Sn4TeS7 [Fmm2] by r2SCAN+D3(BJ) -> hole mass (harmonic mean over directions) 0.960 m_e, shear modulus (Hill average) 13.31 GPa, Young's modulus (Hill average) 34.29 GPa, energy of mixing from SnS2 and SnTe2 in the P42/nmc structure 11.63 meV/atom, Poisson's ratio (Hill average) 0.288
LiCu2TaSe2S2 [P2] by LDA (remark: doubtful) -> hole mass (harmonic mean over directions) 0.725 m_e
lithium niobate-type ZnGeO3 by HSE06 -> hole mass (harmonic mean over directions) 2.761 m_e
Mg4Hg6Te3S5Se2 [C2] by PBEsol (remark: doubtful: the gap is so narrow that the bands may be inverted) -> hole mass (harmonic mean over directions) 0.157 m_e
Ga2SeS [P2/m], 2D form, 1 monolayer by r2SCAN+D4 (remark: doubtful) -> hole mass (harmonic mean over directions) 3.241 m_e
LaLu2AlO6 [Pmn21] by r2SCAN -> hole mass (harmonic mean over directions) 1.507 m_e
Ba2Sr2S3O [I4/mmm] by r2SCAN (remark: doubtful: two programs disagree under PBEsol) -> hole mass (harmonic mean over directions) 0.893 m_e
Ba2OHI [C2/m] by r2SCAN -> hole mass (harmonic mean over directions) 2.329 m_e
Zn3As2O8 [P-1] by HSE06 -> hole mass (harmonic mean over directions) 1.648 m_e, median energy of the optical transitions 11.77 eV
Cd4TeSe2S [Cm] by HSE06 -> hole mass (harmonic mean over directions) 0.335 m_e, energy of mixing from Cd2SeS and Cd2TeSe in the Pmc21 structure 14.43 meV/atom
HfTeSCl2 [Cm] by r2SCAN (remark: doubtful) -> hole mass (harmonic mean over directions) 0.641 m_e
Ag3Cd2HgP3S12 [C2] by PBEsol -> hole mass (harmonic mean over directions) 0.725 m_e, energy of mixing from AgHgPS4 and AgCdPS4 in the I-4 structure -0.077 meV/atom
CsRbPdSe2 [C2/m] by BEEF-vdW (remark: doubtful) -> hole mass (harmonic mean over directions) 1.574 m_e
TiWO5 [Cm] by PBEsol -> hole mass (harmonic mean over directions) 2.242 m_e, shear modulus (Hill average) 53.37 GPa, Young's modulus (Hill average) 143.2 GPa, Poisson's ratio (Hill average) 0.341, longitudinal speed of sound in a polycrystal 6.255 km/s
WMoTe4 [Cmm2] by r2SCAN (remark: doubtful) -> hole mass (harmonic mean over directions) 1.458 m_e
BeCd4Se2S3 [C2] by r2SCAN -> hole mass (harmonic mean over directions) 0.354 m_e, shear modulus (Hill average) 21.80 GPa, Young's modulus (Hill average) 58.58 GPa, energy of mixing from BeCd4Se5 and BeCd4S5 in the I-4 structure 4.234 meV/atom, Poisson's ratio (Hill average) 0.343, longitudinal speed of sound in a polycrystal 4.307 km/s
Sb6S4Te5 [Cm] by r2SCAN+D3(BJ) (remark: doubtful: the result may have an error that comes from the set-up or the analysis) -> hole mass (harmonic mean over directions) 0.237 m_e
Li3Hg2In3Se3S5 [P1] by HISS -> hole mass (harmonic mean over directions) 0.508 m_e, energy of mixing from Li3Hg2In3Se8 and Li3Hg2In3S8 in the P-4 structure 7.340 meV/atom
Sc4SiGeO10 [I-4m2] by mBJ -> hole mass (harmonic mean over directions) 2.411 m_e
NaSnBr3 [Cmc21] by LDA -> hole mass (harmonic mean over directions) 1.238 m_e
Ga2SSe2 [Cm] by optPBE-vdW -> hole mass (harmonic mean over directions) 0.837 m_e
SrCuInSeS2 [Cmc21] by PBEsol -> hole mass (harmonic mean over directions) 0.542 m_e, energy of mixing from SrCuInS3 and SrCuInSe3 in the Cmcm structure -4.69 meV/atom
LuScTaNbO8 [P2] by r2SCAN (remark: doubtful) -> hole mass (harmonic mean over directions) 2.416 m_e
CsRbPbCd2Se4 [Cm] by HSE06 -> hole mass (harmonic mean over directions) 1.039 m_e, energy of mixing from Rb2PbCd2Se4 and Cs2PbCd2Se4 in the C2/m structure 1.602 meV/atom
Ca4TeSF4 [Cmmm] by PBEsol (remark: doubtful: it relaxed to a cell whose proportions differ from the given one's by over 8%) -> hole mass (harmonic mean over directions) 0.666 m_e, shear modulus (Hill average) 26.19 GPa, Young's modulus (Hill average) 69.08 GPa, highest zone-centre vibration of the computed cell 379.2 cm⁻¹, energy of mixing from Ca2TeF2 and Ca2SF2 in the I4/mmm structure 22.04 meV/atom, Poisson's ratio (Hill average) 0.319
HfMoO4 [I41/amd] by HISS -> hole mass (harmonic mean over directions) 1.820 m_e, largest spin moment on one atom 1.479 μB
MgTl2SiTe3Se [Cm] by TASK -> hole mass (harmonic mean over directions) 0.620 m_e
Li3CuCl4 [R3m] by r2SCAN -> hole mass (harmonic mean over directions) 1.714 m_e
SrBe2PAs [I4mm] by r2SCAN -> hole mass (harmonic mean over directions) 0.233 m_e
LaYSc2O8 [Cm] by PBEsol (remark: doubtful: two programs disagree under PBEsol) -> hole mass (harmonic mean over directions) 2.177 m_e
BaRa3Te4 [Pm-3m] by HSEsol+SOC -> hole mass (harmonic mean over directions) 0.327 m_e, shear modulus (Hill average) 17.07 GPa, Young's modulus (Hill average) 43.36 GPa, highest zone-centre vibration of the computed cell 94.44 cm⁻¹, energy of mixing from RaTe and BaTe in the Fm-3m structure 4.757 meV/atom, Poisson's ratio (Hill average) 0.270
CsKCa2Sb2 [P4mm] by vdW-DF2 (remark: doubtful) -> hole mass (harmonic mean over directions) 1.101 m_e